First-principles data

We ran r2SCAN with half a core hole on an O atom (neighbours Ga at 1.83 Å (which has 4 O), Zn at 1.97 Å (5 O), In at 2.05 Å (5 O); 3.6 Å from the defect) at an O vacancy (charge 0; the missing O was bonded to 2 Ga and 2 Zn; nearest metals Ga at 1.3 Å, Zn at 1.8 Å, Zn at 2.0 Å, Ga at 2.4 Å and Ga at 3.2 Å) in amorphous mixed oxide of indium, gallium and zinc in the atomic proportions 1:2:1 (remark: such values missed their lab check; a learned potential made the glass; includes a lasting rearrangement of the glass) and found that its E_onset(with defect) − E_onset(without defect) for the same atom's O K-edge absorption is -0.07 eV and its E_centroid(with defect) − E_centroid(without defect) for the same atom's O K-edge absorption is -0.06 eV.
We ran RPBE on r2SCAN geometries on Bi migration by the vacancy mechanism in Mo3Si (Pm-3n) (on Mo's site, paired with a vacancy of Mo) (remark: not checked against measurements) and found that its solute–vacancy binding energy (positive = attractive) is 2.11 eV.
When yttrium diffusing by the vacancy mechanism in MoP (molybdenum phosphide) (#187) (occupying the Mo lattice site, associated with a missing Mo atom) is calculated with optB86b-vdW on r2SCAN geometries (remark: the same calculation in r2SCAN missed its lab check; a structure wasn't relaxed in its final electronic state), the activation energy of diffusion at a fixed vacancy concentration is 3.75 eV.
When V_N-C_N in cubic boron nitride (charge +2, Cs symmetry, local vibrational mode: the only one, mainly a stretch of B-C) is calculated with HSE06 at r2SCAN's lattice (remark: may lie within the host's longitudinal optical band), the harmonic vibrational frequency is 1400 cm-1.
When the gas-phase abstraction by CH3 from Ru(cymene)(chd), giving Ru(cyclo[C(C(CH3)2)CHCHC(CH3)CHCH])(chd) and CH4 (chd: 1,3-cyclohexadiene, cymene: p-cymene) is calculated with PW6B95-D3(BJ)//ωB97X-D3(BJ) (remark: the same calculation in ωB97M-V missed its lab check on activation energies), the ΔH‡ (298 K, doublet path, vs. separated reactants) is 19.3 kJ mol⁻¹.
When the homogeneous gas-phase protolytic reaction between Ni(CH2CHCH2)2 and HBr producing Ni(CH2CHCH2)Br and CH3CHCH2 is calculated with transition-state theory with Eckart tunneling on PBE0-D3(BJ)//ωB97X-D3(BJ) (remark: the same calculation in ωB97M-V missed its lab check on rates), the base-10 logarithm of the limiting high-pressure rate constant k∞ in cm³ molecule⁻¹ s⁻¹ at 100 °C is -14.9, the base-10 logarithm of the limiting high-pressure rate constant k∞ in cm³ molecule⁻¹ s⁻¹ at 200 °C is -14.5, the base-10 logarithm of the limiting high-pressure rate constant k∞ in cm³ molecule⁻¹ s⁻¹ at 300 °C is -14.2 and the base-10 logarithm of the limiting high-pressure rate constant k∞ in cm³ molecule⁻¹ s⁻¹ at 400 °C is -14.0.
We ran RPBE//rev-vdW-DF2 on the reaction Ti(N(CH3)2)3(Cp)* → Ti(N(CH3)2)2(Cp)* + N(CH3)2* on Si-terminated C54-TiSi2(111) precovered with 13.2 H per nm² (simulation cell of 1.82 nm² in the surface plane) (remark: the surface itself rearranges; counts from the reactant's rearranged layer; the top may be too high, as its layer is in a higher form than the reactant's; the search may have missed a lower arrangement of the layer; may include a further rebuilding of the surface) and found that its Ea,app (from the gas-phase reactant) is 1.92 eV.
We ran LAK on r2SCAN geometries on an H on metal at interstitial H (charge -1) in amorphous InGaZnO4 generated with a cooling rate of 3 K/ps (remark: such values missed their lab check, which had only other elements; a learned potential made the glass; most sites include a lasting rearrangement of the glass; most sites probably have a lower form) and found that its average of abs(C_Q) for hydrogen-2 over the 4 sites where it is bound to 1 In and 1 Ga is 0.053 MHz.
When Si-Si scission by HF2⁻(aq) (Si model cluster: Si(SiH3)(OH)2-SiH3) (associative attack at 1 molar etchant, with 6 more water molecules included explicitly) is calculated with ωB97M-V/C-PCM//B3LYP-D4 (remark: this method missed its lab check), the complexation free energy at 25 °C (reactant complex minus separated reactants) is 11.2 kJ mol⁻¹, the Gibbs free energy change at 25 °C from the separated reactants to transition state 1 (Si-F bond-forming step) is 42.5 kJ mol⁻¹, the ΔG of the first intermediate (adduct) vs. separated reactants at 25 °C is 29.3 kJ mol⁻¹, the G(TS2) − G(separated reactants) for the Si–Si bond-breaking step at 25 °C is 55.4 kJ mol⁻¹, the G(INT2) − G(separated reactants) at 25 °C (bond broken, new group on the center) is 36.6 kJ mol⁻¹ and the ΔG(TS3, H transfer) vs. separated reactants at 25 °C is 40.5 kJ mol⁻¹.
We ran DD-PBE0 on HSE06 geometries on an Ir_Ga center in α-gallium nitride (charge +1, spin 1/2, about Cs symmetry, nucleus: Ga with 4 N at 1.93 to 1.99 Å, 3.19 Å from the atom with the most spin, mean of 2 alike) and found that its ⁶⁹Ga quadrupole coupling constant is 13.8 MHz and its Voronoi spin population of the atom is 0.000 electrons.
We ran r2SCAN+rVV10 on polar orthorhombic (Pca21) ZrO2 with Sr on 3.12% of the cation sites and Nb on 6.25% of the cation sites (stress-free, one quasi-random Zr29Nb2SrO64 cell, single domain, axis 1 the long one and 3 along the polarization as counted from fluorite) (remark: not checked against measurements) and found that its elastic constant C44 is 84 GPa, its elastic constant C55 is 85 GPa and its elastic constant C66 is 121 GPa.
When an MFM capacitor at V = 0 (film: Pca21 ZrO2 (001), both electrodes: ZrN (111) with Zr termination) (8 cation layers, rock-salt ZrN strained to match the film, abrupt interfaces, single domain, polarization referenced to cubic fluorite) is calculated with r2SCAN+rVV10 (remark: not checked against measurements; the electrode is strained by up to 6.2%; a band edge is near the Fermi level in r2SCAN+rVV10, so carriers may spill into the film), the out-of-plane electric field in the film (negative when opposite to the polarization) is -3.5 MV/cm.
We ran PBEsol ΔSCF on r2SCAN+rVV10 geometries on a C atom (in C6MoO6; bonded to O and Mo, and to 3 Ta of the surface; one of 4 alike) of reacted Mo(CO)6 (split into C5MoO5 (on Ta) and CO (on Ta)) on bare θ-TaN(0001), ending in Ta (coverage = 1.12/nm2) (remark: not checked against measurements; the surface is metastable, as it has a lower form; other products may be lower) and found that its C 1s core-level shift (work function of the adsorbate-free surface added) with respect to C bound to O and Mo in gaseous molybdenum hexacarbonyl is -3.54 eV.
We ran r²SCAN on V_O-Y_Al in alpha-alumina (#167) (net magnetization 0 μB (q = +2), 1 μB (q = +1), metastable geometry for q = +2) (remark: this method missed its lab check) and found that its trap level Et − Ev (+2/+1) is 2.46 eV and its trap depth Ec − Et (+2/+1) is 4.69 eV.
We ran PBEsol on HSE06 geometries on Mg on Zr's site next to N on O's site in monoclinic ZrO2 (P21/c) (charge 0, spin 1/2, on the O site with 3 Zr at a mean 2.09 Å, about C1 symmetry, nucleus: Zr with 7 O at 2.06 to 2.28 Å, 3.02 Å from the atom with the most spin) (remark: the isotropic part lacks core polarization) and found that its ⁹¹Zr anisotropic hyperfine coupling constant b (A∥ = a + 2b) is -3.13 MHz.
When the band of the Hf-O stretch of O bonded to Hf and Mo (mixed with the Mo-O stretch of OH bonded to Hf and Mo; Hf-O stretch of OH bonded to Hf and Mo; the higher in wavenumber of 2 such; one mode per cell) at the reacting site after the step O-H* + MoO2Cl2 → O-MoO2Cl* + HCl on a-HfO2 surface at a coverage of 6.7 OH/nm² (lateral cell size 1.2 nm²) is calculated with r2SCAN+rVV10 (remark: one small patch, and a learned potential made the glass; the product may have lower forms), the bond length averaged over the stretching bonds is 2.151 Å, the Cartesian spring constant between the bonded atoms along the internuclear axis is 3.8 eV/Å² and the portion of the band attributable to the stated motion is 25 %.